Computed values

DFT (r2SCAN) run on Sc2CO (space group R-3m), (10-14) surface finished: work function = 3.32 eV